DFT results

| crystal | space group | case | functional | remark | result |
|---|---|---|---|---|---|
| C2 N4 Si1 | No. 224 | Rh_Si, site fraction 1/8 | PBEsol | - | calculated largest energy gap near the Fermi level 2.939 eV; calculated ε(lowest unoccupied) − ε(highest occupied) 0.000 eV |
| Ag2 Sn1 | No. 189 | Pb_Ag (13-fold site), site fraction 1/18 | r²SCAN | doubtful: the cells may differ in a second way, such as a distortion that only some of them made, so their differences needn't come from the stated change | substitution energy E_sub 0.44 eV |
| Cd3 S3 Te1 Zn1 | No. 6 | - | PET-MAD-S 1.6 (machine-learned potential) | - | formation energy -0.78 eV atom⁻¹ |
| Mg3BN3 | P63/mmc | Pd substituting for B, 1 in 8 | optB86b-vdW | doubtful: it includes the strain energy of another functional's geometry | substitution energy E_sub 5.34 eV |
| V2 W7 | No. 164 | Re_W (next to 1 V and 7 W), site fraction 1/28 | HISS | - | density of states N(E) averaged over approximately E_F ± 0.4 eV 0.320 states/eV per atom |
| Cd1 Mg2 Te4 Zn1 | No. 38 | neutral Cd_Zn, calculated in a cell of 48 atoms | HISS+SOC | - | calculated largest energy gap near the Fermi level 2.370 eV; calculated ε(lowest unoccupied) − ε(highest occupied) 2.370 eV |
| (11-20)-oriented Al3 Cu1 Ir2 Ru2 surface | No. 166 | film 4.2 angstroms in thickness | PBEsol | - | density of states N(E) averaged over approximately E_F ± 0.2 eV 1.213 states/eV per atom |
| (10-10)-oriented Ga3 Mg3 Pd2 Pt1 surface | No. 189 | film 6.0 angstroms in thickness | r²SCAN | - | average nearest-neighbour interatomic distance 2.584 angstrom; film thickness (nucleus to nucleus) 4.480 angstrom; shortest interatomic distance d_min 2.502 angstrom |